DFT results

Q: What does LAK on r2SCAN geometries give for a Zn atom (neighbours O at 1.89, 1.92, 2.15 and 2.38 Å; nearest metal Zn at 3.03 Å; 1.73 Å from the defect) at an O vacancy (charge +2; the missing O was bonded to 1 In, 1 Ga and 1 Zn; nearest metals Zn at 1.7 Å, In at 2.1 Å, Ga at 2.9 Å, Zn at 3.2 Å and Zn at 3.5 Å) in amorphous InGaZnO4 (cooled at 270 K/ps) (remark: such values missed their lab check; a learned potential made the glass; includes a lasting rearrangement of the glass)?
A: The quadrupole coupling C_Q of ⁶⁷Zn is -38.0 MHz and the field-gradient asymmetry η is 0.73.